{"compound": "PrZn₃P₃", "space_group": "P6₃/mmc, #194", "method": "DFT (r2SCAN)", "avg. Bader vol. (Pr) [Å³]": 19.7, "avg. Bader vol. (Zn) [Å³]": 14.7, "avg. Bader vol. (P) [Å³]": 26.0}
{"compound": "Ti2NiPtGa2", "space_group": "P-6m2", "method": "DFT (r2SCAN)", "avg. Bader vol. (Ti) [Å³]": 10.4, "avg. Bader vol. (Ni) [Å³]": 15.5, "avg. Bader vol. (Pt) [Å³]": 22.1, "avg. Bader vol. (Ga) [Å³]": 14.3}
{"compound": "TlMn2Cl5", "space_group": "Cmcm", "method": "r²SCAN+U+rVV10", "avg. Bader vol. (Tl) [Å³]": 28.9, "avg. Bader vol. (Mn) [Å³]": 11.6, "avg. Bader vol. (Cl) [Å³]": 28.1}
{"compound": "Ca₄InGa₂", "space_group": "R3̄m, #166", "method": "DFT (r2SCAN)", "avg. Bader vol. (Ca) [Å³]": 17.1, "avg. Bader vol. (In) [Å³]": 36.0, "avg. Bader vol. (Ga) [Å³]": 48.4}
{"compound": "TlMnVBr₆", "space_group": "C2, #5", "method": "r²SCAN+U+rVV10", "avg. Bader vol. (Tl) [Å³]": 32.4, "avg. Bader vol. (Mn) [Å³]": 12.2, "avg. Bader vol. (V) [Å³]": 10.4, "avg. Bader vol. (Br) [Å³]": 36.7}
{"compound": "Sc₆PtGa₂", "space_group": "Immm, #71", "method": "DFT (r2SCAN)", "avg. Bader vol. (Sc) [Å³]": 15.0, "avg. Bader vol. (Pt) [Å³]": 40.1, "avg. Bader vol. (Ga) [Å³]": 27.8}
{"compound": "Y3CoGa5", "space_group": "P-62m", "method": "DFT (r2SCAN)", "avg. Bader vol. (Y) [Å³]": 15.8, "avg. Bader vol. (Co) [Å³]": 17.2, "avg. Bader vol. (Ga) [Å³]": 21.5}
{"compound": "K3Ag2CrF9", "space_group": "P-3m1", "method": "r²SCAN+U", "avg. Bader vol. (K) [Å³]": 20.3, "avg. Bader vol. (Ag) [Å³]": 15.8, "avg. Bader vol. (Cr) [Å³]": 7.4, "avg. Bader vol. (F) [Å³]": 15.0}
{"compound": "AgGa₃Cr₈Se₁₆", "space_group": "P4̄m2, #115", "method": "DFT (r2SCAN)", "avg. Bader vol. (Ag) [Å³]": 22.6, "avg. Bader vol. (Ga) [Å³]": 16.2, "avg. Bader vol. (Cr) [Å³]": 11.0, "avg. Bader vol. (Se) [Å³]": 27.8}
{"compound": "CaSn2S3", "space_group": "P21/m", "method": "DFT (r2SCAN)", "avg. Bader vol. (Ca) [Å³]": 14.0, "avg. Bader vol. (Sn) [Å³]": 23.9, "avg. Bader vol. (S) [Å³]": 29.6}
{"compound": "K3Ag2MgF9", "space_group": "P4/mmm", "method": "DFT (r2SCAN)", "avg. Bader vol. (K) [Å³]": 19.6, "avg. Bader vol. (Ag) [Å³]": 13.8, "avg. Bader vol. (Mg) [Å³]": 4.7, "avg. Bader vol. (F) [Å³]": 15.0}
{"compound": "Ba3MgGe2O8", "space_group": "P-3m1", "method": "DFT (r2SCAN)", "avg. Bader vol. (Ba) [Å³]": 22.9, "avg. Bader vol. (Mg) [Å³]": 4.8, "avg. Bader vol. (Ge) [Å³]": 7.7, "avg. Bader vol. (O) [Å³]": 15.1}
{"compound": "V₄W₃Cr₂", "space_group": "C2/m, #12", "method": "DFT (r2SCAN)", "avg. Bader vol. (V) [Å³]": 10.8, "avg. Bader vol. (W) [Å³]": 18.5, "avg. Bader vol. (Cr) [Å³]": 12.3}
{"compound": "Mg₃GaN", "space_group": "Pm3̄m, #221", "method": "DFT (r2SCAN)", "avg. Bader vol. (Mg) [Å³]": 5.9, "avg. Bader vol. (Ga) [Å³]": 39.3, "avg. Bader vol. (N) [Å³]": 20.4}
{"compound": "MgPd2Au5", "space_group": "Pbam", "method": "DFT (r2SCAN)", "avg. Bader vol. (Mg) [Å³]": 5.5, "avg. Bader vol. (Pd) [Å³]": 16.8, "avg. Bader vol. (Au) [Å³]": 18.9}
{"compound": "Al₂CO", "space_group": "I4̄2d, #122", "method": "DFT (r2SCAN)", "avg. Bader vol. (Al) [Å³]": 4.2, "avg. Bader vol. (C) [Å³]": 21.2, "avg. Bader vol. (O) [Å³]": 15.1}
{"compound": "ScAsTe", "space_group": "P4/nmm, #129", "method": "DFT (r2SCAN)", "avg. Bader vol. (Sc) [Å³]": 11.4, "avg. Bader vol. (As) [Å³]": 22.6, "avg. Bader vol. (Te) [Å³]": 33.1}
{"compound": "Sr₇Al₄Ge₉", "space_group": "Fmm2, #42", "method": "DFT (r2SCAN)", "avg. Bader vol. (Sr) [Å³]": 20.9, "avg. Bader vol. (Al) [Å³]": 14.3, "avg. Bader vol. (Ge) [Å³]": 35.4}
{"compound": "C₁₅H₂₀O₃", "space_group": "Cc, #9", "method": "r²SCAN+rVV10", "avg. Bader vol. (C) [Å³]": 8.0, "avg. Bader vol. (H) [Å³]": 6.8, "avg. Bader vol. (O) [Å³]": 15.6}
{"compound": "FeNi₃", "space_group": "Pmmm, #47", "method": "DFT (r2SCAN)", "avg. Bader vol. (Fe) [Å³]": 10.4, "avg. Bader vol. (Ni) [Å³]": 11.0}
{"compound": "Ca₃Ga₂Sn₄", "space_group": "C2/m, #12", "method": "DFT (r2SCAN)", "avg. Bader vol. (Ca) [Å³]": 15.3, "avg. Bader vol. (Ga) [Å³]": 23.6, "avg. Bader vol. (Sn) [Å³]": 38.5}
{"compound": "CuSe", "space_group": "F4̄3m, #216", "method": "DFT (r2SCAN)", "avg. Bader vol. (Cu) [Å³]": 14.1, "avg. Bader vol. (Se) [Å³]": 26.1}
{"compound": "ScCoNiGa", "space_group": "F4̄3m, #216", "method": "DFT (r2SCAN)", "avg. Bader vol. (Sc) [Å³]": 9.7, "avg. Bader vol. (Co) [Å³]": 14.5, "avg. Bader vol. (Ni) [Å³]": 15.0, "avg. Bader vol. (Ga) [Å³]": 14.8}
{"compound": "Zr₅Ru₆Sn", "space_group": "Immm, #71", "method": "DFT (r2SCAN)", "avg. Bader vol. (Zr) [Å³]": 12.8, "avg. Bader vol. (Ru) [Å³]": 20.7, "avg. Bader vol. (Sn) [Å³]": 17.6}